Calculated properties

trigonal Na2Al2O7B2 (P-31c, #163), ion: Na, by: vacancy; the learned potential PET-MAD (on structures that it relaxed and DFT didn't); Na vacancy migration barrier from a machine-learned potential 0.48 eV; ML-potential V_Na diffusion barrier E_mig for transport in all three directions 1.25 eV